According to r2SCAN, Sc₂Se₂S (C2/m) has a strongest infrared line of 336 cm-1, a strongest infrared line's intensity of 1068 km/mol, a total infrared intensity of 3835 km/mol and a highest polar longitudinal frequency of 432 cm-1.